We ran r²SCAN+rVV10 on CdSb4Se7 (P-3m1) and found that its volume per atom is 26 Å³/atom.
When LiSi3P3 (Pbam) is calculated with DD-r²SCANH, the E_g^dir − E_g (DD-r2SCANH) is 0.00 eV.
We ran r²SCAN+rVV10 on CNSOF5 (Pnma) and found that its magnetic moment per atom is 0.0 μB per atom.
We ran r2SCAN on Sc21N13 (scandium nitride) (R3) (non-spin-polarized) and found that its computed band gap is 0.0 eV.